Calculated properties

Calculations on Ga3As2N (Cmc2_1, no. 36) with PBEsol+D3 (remark: doubtful: it includes the strain energy of another functional's geometry) yield a formation energy referenced to the P63mc phases of GaN and GaAs of 88.72 meV per atom.